{"compound": "zinc selenide", "system": "Na at an interstitial site (Na_i)", "method": "DD-RSH-CAM", "minimum Na–Zn interatomic distance in charge state +1 [Å]": 2.67}
{"compound": "AlN in the flat-layer P6_3/mmc-type hexagonal structure (planarity imposed), with Be on 4.17% and Hf on 4.17% of cation sites", "system": "stress-free, one quasi-random Al44Be2Hf2N48 cell", "method": "PBEsol", "remark": "not checked against measurements", "energy above the wurtzite phase [meV per formula unit]": 166.4}
{"compound": "amorphous SiO2 with 4.1 OH per nm²", "system": "Si atom (in a molecule with no bond to the surface; bonded to H and 3 N) of intact adsorbed SiH(NMe2)3, coverage 0.69 per nm²", "method": "r2SCAN+rVV10", "remark": "one small patch, and a learned potential made the glass; the surface is metastable, as it has a lower form", "bond length d(Si-H) [Å]": 1.48, "minimum Si–N bond length [Å]": 1.69, "maximum Si–N bond length [Å]": 1.75, "height along the surface normal, measured from the adsorbate-free slab's topmost heavy atom [Å]": 0.3}
{"compound": "silicon", "system": "B-C pair (B_Si–C_i), in its lowest form at each charge", "method": "DD-r2SCAN", "acceptor ionization energy (0/-) [eV]": 1.08, "pressure coefficient of the (0/-1) charge transition level with respect to the valence band edge [meV/GPa]": -12, "rate of change with pressure of EC − ET for the (0/-1) level [meV/GPa]": -5}
{"compound": "SiPh(OMe)3 adsorbed on amorphous Si2N2O with 1.7 NH2, 3.4 OH and 3.4 NH per nm²", "system": "coverage 0.85 per nm², intact", "method": "rev-vdW-DF2//r2SCAN+rVV10", "remark": "not checked against measurements; one small patch, and a learned potential made the glass; the surface is metastable, as it has a lower form", "adsorption energy E_ads (negative = exothermic) [eV]": -0.92}
{"compound": "clean Ge(001)-2×1", "system": "reaction NH3(g) → NH2* + H* (dissociative adsorption) at the two atoms of one dimer (bare Ge and bare Ge), 2.56 nm² cell", "method": "r2SCAN+rVV10", "remark": "this method missed its lab check on barriers", "activation barrier from the adsorbed state [eV]": 1.32, "ETS − E(separated reactants) [eV]": 0.12, "reverse activation barrier Ea(rev) [eV]": 1.13}
{"compound": "Ru at the Cu/TaN coincidence phase boundary, (111) plane of Cu against the N-terminated (0001) plane of WC-type TaN", "system": "substituting on the most compressed Cu site, one solute atom per 0.66 nm², matched at 4:3 surface cells, rotated by 30°, TaN strained by -0.6% and -0.6%", "method": "r²SCAN", "remark": "not checked against measurements; an idealized interface, with no sites tried inside the TaN", "ΔE_seg (bulk Cu substitutional reference, negative = exothermic segregation) [eV]": 0.52}
{"compound": "Cl on the Al site at the coincidence interface between NiAl(110) and O-terminated α-quartz SiO2(0001)", "system": "one solute atom per 1.74 nm², matched at 15:8 surface cells, rotated by 30°, SiO2 strained by 2.9% and 0.8%", "method": "PBEsol", "remark": "the same calculation in r2SCAN missed its lab check; an idealized interface, with no sites tried inside the SiO2; the partner has distorted; a lower, rearranged form isn't counted; the conductor would break within itself first; the fracture surfaces are metastable; the bare oxygen-rich face may have a lower form", "solute-induced change in the work of separation per solute atom in the Rice-Wang model, solute on the NiAl side after fracture (negative = embrittling) [eV]": -2.52}
{"compound": "reactant complex of the gas-phase abstraction CuCl + SiCl3 → Cu + SiCl4", "system": "doublet", "method": "PW6B95-D3(BJ)//ωB97X-D3(BJ)", "remark": "not checked against measurements", "H(298 K) − ΣH(free reactants, 298 K) [kJ mol⁻¹]": -125.3}
{"compound": "Ru(0001), with a quarter layer of O in hcp hollows (2×2)", "system": "I atom (in HISi; bonded to Si, and to Ru of the surface) of reacted SiH2I2 (split into HISi (on O and Ru), H (on Ru) and I (on Ru)), coverage 0.99 per nm²", "method": "r2SCAN ΔSCF on r2SCAN+rVV10 geometries", "remark": "its lab check passed, but had no case like this; other products may be lower", "binding energy Eb of the iodine 3d5/2 level with respect to the Fermi energy after calibration to one experimental line [eV]": 619.36}
{"compound": "HF-assisted hydrolysis of the Si–O bond in Si(OSiH3)2(CH3)-OSiH3 (a low-k organosilicate cluster model) in aqueous solution", "system": "3 further explicit waters, etchant at 1 mol/L, an alternative to the lowest path found, associative path", "method": "LC-ωPBE-D3(BJ)/SMD//B3LYP-D4", "remark": "this method missed its lab check", "ΔG‡ at 25 °C (maximum rise in G from the reactants or any prior minimum) [kJ mol⁻¹]": 103.6}
{"compound": "a-Al2O3 slab with 7.2 surface OH per nm²", "system": "reaction Mo(cht)(CO)3 → Mo(cht)(CO)2* + CO (Mo(cht)(CO)3 = tricarbonyl(cycloheptatriene)molybdenum) at a full inhibitor layer of acetic acid (bound by AcOH + OH* → C2H3O2* + H2O; 5.4 per nm²), less one molecule per cell,, 1.11 nm² cell, gas at 10 Pa", "method": "transition-state theory on HSE06-D3(BJ)//r2SCAN+rVV10", "remark": "not checked against measurements; a spectator ligand has slipped on or left its metal; one patch of a glass that a learned potential made; the reference layer relaxed to a lower form; the slab has a lower form; with estimated vibrations", "log10 of the surface reaction rate constant relative to the adsorbed state, k in s⁻¹, T = 250 °C": -15.6}
{"compound": "BCC W(110)/FCC Cu(111) contact with 7 × 10¹⁴ atoms/cm² of interfacial carbon", "system": "listed from the bottom up, matched at 14:18 surface cells, strained by up to 1.3%, each crystal's close-packed rows turned from the last one's by 6°", "method": "r²SCAN", "remark": "an idealized interface; a lower structure may exist", "mean Bader charge of the interlayer's C atoms [e]": -1.41, "minimum C-Cu distance [Å]": 1.99, "minimum C-W distance [Å]": 1.99}
{"compound": "self-trapped hole center in the peroxide configuration (q = +2) in a-InGaZnO4 (quench rate 3 K ps⁻¹)", "system": "on atoms within a few Å of an O site at the top of the valence band, originally bonded to Ga at 1.80 Å, Zn at 1.91 Å, Zn at 1.98 Å", "method": "DD-PBE0", "remark": "a learned potential made the glass; not checked against measurements, and a related check on crystals missed; one site in one model", "(2+/0) transition level below the conduction band [eV]": 2.28, "(2+/0) transition level above the valence band [eV]": 1.30}
{"compound": "Se on In's site in free-standing monolayer InSe", "method": "rev-vdW-DF2", "remark": "not checked against measurements", "formation energy of the neutral defect relative to solid Se and solid In [eV]": 2.39, "formation energy of the neutral defect under In-rich conditions [eV]": 3.28, "formation energy of the neutral defect under Se-rich conditions [eV]": 1.50}
{"compound": "lithium niobate", "space_group": "R3c, #161", "system": "LiNbO3-type structure, in tension along [10-11], other stresses relaxed", "method": "r²SCAN", "bond distance r_Li–O (bond with the largest elongation, ε_tensile = 0%) [Å]": 2.049, "bond distance r_Li–O (bond with the largest elongation, ε_tensile = 1%) [Å]": 2.068, "bond distance r_Li–O (bond with the largest elongation, ε_tensile = 2.5%) [Å]": 2.108, "bond distance r_Li–O (bond with the largest elongation, ε_tensile = 5%) [Å]": 2.174, "bond distance r_Li–O (bond with the largest elongation, ε_tensile = 7.5%) [Å]": 2.313, "bond distance r_Li–O (bond with the largest elongation, ε_tensile = 8.1%) [Å]": 2.378}
{"compound": "formation of [CrO3F]⁻ and H2O from [CrO3(OH)]⁻ and HF in aqueous media", "method": "DLPNO-CCSD(T)/CBS//B3LYP-D4 plus ωB97M-V/SMD solvation with no outer waters", "remark": "not checked against measurements, and ωB97M-V/SMD's mean absolute error on binding constants is 8.1 log units; a large T1 diagnostic", "log_10 K (25 °C)": 5.4}
{"compound": "a Si dangling bond (backed by two C and one N) near the interface of nitrided SiO2 on 4H-SiC(11-20)", "system": "0.6 Å into the 4H-SiC from interface 1, total charge 0, reaction: Si• + HF → Si-F + H", "method": "RPBE", "remark": "one path at one site in one model; the products have a lower arrangement; not checked against measurements", "backward barrier [eV]": 0.92, "energy change of the reaction (products minus reactants) [eV]": -0.25}
{"compound": "clean NiSi(010) surface (indexed in Pnma with b as the shortest axis)", "system": "O atom (in OH; bonded to H, and to Si of the surface; donating an H bond to O) of reacted EtCOOH (split into C3H5O (on Ni and Si) and OH (on Si)), coverage 0.89 per nm²", "method": "r2SCAN+rVV10", "remark": "the thin slab distorts; the surface is metastable, as it has a lower form; other products may be lower", "bond length d(O-H) [Å]": 0.97, "O–Si(surf) bond length [Å]": 1.65, "r(H···O) as hydrogen-bond donor [Å]": 2.04, "height along the surface normal, measured from the adsorbate-free slab's topmost heavy atom [Å]": 1.7}
{"compound": "a shorted capacitor of polar (Pca21) Hf0.5Zr0.5O2 (001) between W(110) electrodes", "system": "8 cation planes thick, ordered alloy, bcc W strained to fit the film, abrupt single-domain model, polarization counted from cubic fluorite, with Ta in place of all the outermost cations and 1/2 O added for each outermost cation at its top interface, polarized away from the top interface", "method": "PBEsol on r2SCAN+rVV10 geometries", "remark": "the same calculation in HSE06 missed its lab check", "electron Schottky barrier height with polarization pointing away from the interface [eV]": 1.68, "n-type Schottky barrier with polarisation pointing towards the interface [eV]": 1.70, "depth of the valence-band maximum below the electrode Fermi level (P away from the interface) [eV]": 2.41, "hole SBH at the interface on the head side of the polarization vector [eV]": 2.39}
{"compound": "amorphous indium gallium zinc oxide with an atomic ratio of In:Ga:Zn = 2:1:2", "system": "Zn atom (neighbours O at 1.88, 1.93 and 1.94 Å; nearest metal In at 3.00 Å; 2.14 Å from the defect) at an O vacancy (charge +1; the missing O was bonded to 3 In and 1 Zn; nearest metals In at 2.0 Å, Zn at 2.1 Å, In at 2.2 Å, In at 2.6 Å and Zn at 3.6 Å)", "method": "r²SCAN", "remark": "a learned potential made the glass; this form is never the stable one in HSE06", "site-projected s spin magnetisation (PAW sphere) [electrons]": 0.003, "on-site p spin magnetisation within the PAW radius [electrons]": 0.008, "nd↑ − nd↓ in the atom's PAW sphere [electrons]": 0.009}
{"compound": "the gas-phase ion-pair formation e⁻ + MnMe(CO) → MnMe⁻ + CO⁺ + e⁻", "method": "r2SCAN-D4//ωB97X-D3(BJ)", "remark": "not checked against measurements; a structure keeps a stray imaginary mode", "minimum energy thermochemically required for the reaction at 0 K [eV]": 14.25}
{"compound": "vacuum-separated Hf0.5Zr0.5O2 (101) slab containing 10 cation planes and constructed from the non-centrosymmetric orthorhombic structure (space group Pca2_1)", "system": "polar axis c, Hf and Zr in alternate planes, bare", "method": "one-shot HSE06 on r2SCAN+rVV10 orbitals and geometries", "remark": "not checked against measurements; the k-mesh can miss a band edge", "electron affinity of the P+ face measured from the bulk EC [eV]": 0.27, "electron affinity χ of the negatively poled surface, referenced to the bulk conduction band minimum [eV]": 3.04}
{"compound": "positively charged hydrogen interstitial bound to O at the 180° domain wall on the (10-10) plane of wurtzite ZnO", "system": "the zigzag inversion boundary IDB*, charge +1, one defect per 101 Å² of wall, wall moving held flat", "method": "PBEsol on r2SCAN+rVV10 geometries", "remark": "not checked against measurements; the defect partly reverses its neighbours; uncorrected for its images' field, which can attract the wall", "activation energy of the single wall step that crosses the defect, taken in the easier direction [eV]": 0.879, "harder-direction activation barrier for a domain-wall step across the defect [eV]": 1.295, "ΔE_barrier for the DW to pass the defect, overall, easier direction [eV]": 1.825, "maximum cumulative energy rise as the domain wall passes the defect, harder direction [eV]": 1.832}